| formula | symmetry | system | theory | calculated band gap [eV] | measured |
|---|---|---|---|---|---|
| potassium cadmium phosphide (K4CdP2) | R-3m, #166 | +3% uniaxial strain along [0001], other dimensions held | LDA | 0.8 | - |
| zincblende InP | - | - | LDA | 0.5 | band gap = 1.3 eV (p-type) |